## β-Si3N4(0001) terminated with 6.0 OH nm⁻² and 6.0 NH nm⁻², ordered monolayer of the silanetriol C6H3F5O3Si (O-H* + R-Si(OH)3 → O-Si(OH)2R* + H2O, R = pentafluorophenyl), 2 molecules per square nanometre, with 1 in the computational cell
r²SCAN+rVV10 on rev-vdW-DF2 geometries results
remark: this kind of calculation missed its lab check; such changes were mostly too negative; the silanes aren't cross-linked
ΔΦ (vacuum level shift, no band bending): -1.23 eV

## the product complex of the gas-phase ligand exchange AlH(CH3)2 + SnCl4 → AlH(CH3)Cl + Sn(CH3)Cl3, singlet
PW6B95-D3(BJ)//ωB97X-D3(BJ) results
remark: not checked against measurements
relative enthalpy ΔH at 298 K (isolated reactants taken as zero): -157.1 kJ/mol

## SiCl3CH3 + Al(CH3)3 → SiCl2(CH3)2 + Al(CH3)2Cl (gas-phase ligand exchange)
ωB97X-D3(BJ) results
molar reaction entropy Δ_rS at T = 298 K and p = 1 bar: 5.6 J/(mol K)
ΔZPVE from reactants to products: 4.7 kJ/mol

## clean Si0.5Ge0.5(001)-(2×1) surface of a layer commensurate with the silicon lattice (−2.0% in-plane strain), reaction Si2H6(g) → Si2H5* + H* (dissociative adsorption; Si2H5 goes to the Ge atom and H to the Si atom) at the two atoms of one dimer (bare Si and bare Ge), A = 2.36 nm² per surface cell
transition-state theory on rev-vdW-DF2//r²SCAN+rVV10 results
remark: r2SCAN+rVV10 missed its lab check on barriers; one random arrangement of the alloy
common logarithm of the barrier-crossing frequency per free site, in s⁻¹, from the gas at 1 Torr and 400 °C: 3.1
common logarithm of the barrier-crossing frequency per free site, in s⁻¹, from the gas at 1 Torr and 600 °C: 2.8
common logarithm of the barrier-crossing frequency per free site, in s⁻¹, from the gas at 1 Torr and 800 °C: 2.7
common logarithm of the barrier-crossing frequency per free site, in s⁻¹, from the gas at 1 Torr and 1000 °C: 2.7
log10 k_ads→TS (k in s⁻¹) at 400 °C: 8.9
log10 k_ads→TS (k in s⁻¹) at 600 °C: 9.5

## amorphous InGaO_x (In/Ga = 2/1), In atom (bonded to 5 O and 1 H; to 5 O without the defect; 1.98 Å from the defect) at interstitial H (charge -1; as H on metal; nearest metals In at 1.8 Å, In at 2.0 Å, Ga at 2.7 Å, In at 3.5 Å and In at 3.6 Å)
r2SCAN results
remark: such values missed their lab check, which had only other elements; a learned potential made the glass; usually not the lowest form at this charge; includes a lasting rearrangement of the glass
¹¹⁵In quadrupolar coupling constant C_Q: -220 MHz
quadrupolar asymmetry parameter η_Q: 0.63

## O-vacancy center plus extra F in the near-interface region of the Si4O5N2/Si(001) structure, 1.5 Å from interface 1 on the amorphous Si4O5N2 side
HSE06 results
remark: one site in one model; the passivant doesn't stay bonded at the defect; its rebonding leaves an atom further out short of a bond; this method missed its lab check
isotropic Si-29 hyperfine coupling constant of the atom with the largest spin density, charge state 0: -167.3 MHz

## the reaction Ru(PhEt)(chd)* → Ru(chd)* + PhEt* on Ru(10-15) precovered with 1.2 PhEt per nm², 1.69 nm² cell, PhEt: ethylbenzene, chd: 1,3-cyclohexadiene
r²SCAN+rVV10//rev-vdW-DF2 results
remark: the same calculation in rev-vdW-DF2 missed its lab check on clean surfaces' barriers; an adsorbate's ring lies on the surface, and has nearly left its metal; the saddle has no imaginary mode on a rigid slab
activation energy from the adsorbed reactant: 0.60 eV

## amorphous GaZnO_x (Ga/Zn = 2/1), O atom (of a hydroxyl; neighbours Ga at 1.89 Å (which has 5 O), Zn at 1.95 Å (4 O); H at 0.968 Å; 0.97 Å from the defect) at interstitial H (charge +1; as a hydroxyl; nearest metals Zn at 2.4 Å, Ga at 2.4 Å, Ga at 2.6 Å, Zn at 2.6 Å and Ga at 2.8 Å)
r²SCAN with half a core hole results
remark: such values missed their lab check; a learned potential made the glass; includes a lasting rearrangement of the glass
O K-edge XAS onset shift vs. the same atom in the defect-free structure: 2.30 eV
O K-edge XAS centroid shift vs. the same atom in the defect-free structure: 1.22 eV

## SiHCl3(ads) → SiHCl2(ads) + Cl(ads) on NbSi2(10-12) (Si termination, I precoverage 5.2 nm⁻²), in-plane cell area 1.53 nm²
harmonic transition-state theory on rev-vdW-DF2 results
remark: this method missed its lab check on clean surfaces' barriers
common logarithm of the rate constant of the back reaction in s⁻¹ per site, at 300 °C and unit coverages: -6.2
log₁₀ of the reaction probability per gas-surface collision at 300 °C, without blocking by the layer: -13.8

## a-InGaZnO (In:Ga:Zn = 3:1:1), O atom (bonded to 4 In; 3.18 Å from the defect) at an O vacancy with one H 2.8 Å away (charge -1; as H on metal; the missing O was bonded to 3 In; the metals nearest to the vacant site are In at 1.6 Å, In at 1.8 Å, In at 2.3 Å, In at 3.2 Å and Ga at 3.6 Å)
HSE06 on r²SCAN geometries results
remark: such values missed their lab check; a learned potential made the glass; it may ionize in a larger cell; metals trap two of the electrons, and in HSE06 such forms are almost never as stable as charge +1
¹⁷O quadrupole coupling C_Q (eQV_zz/h): 1.73 MHz

## CoH(PF3)4 on Si-terminated CoSi2(111) with 5.4 Cl atoms per nm² preadsorbed, in-plane cell area 1.49 nm²
optB88-vdW//rev-vdW-DF2 results
remark: the same calculation in rev-vdW-DF2 missed its lab check on clean surfaces
E_ads (negative if bound): -1.02 eV
change in adsorption energy relative to the clean surface (positive = weaker binding): -0.28 eV

## corundum (aluminum(III) oxide), point defect As_O, total magnetic moment 0 μB for q = +3 and 1 μB for q = +2, metastable configuration at q = +3
DD-r²SCAN results
remark: it has rearranged away from the named sites; one charge is never the lowest (negative U); such values missed their lab check
vertical emission energy for recombination of a conduction band electron with the defect in charge state +3: 3.69 eV
vertical optical ionization energy, electron to the conduction band, initial charge state +2: 8.33 eV
classical (Franck-Condon) emission energy for radiative hole capture at charge +2: 1.82 eV
vertical photoionization energy for hole emission from charge state +3: 6.46 eV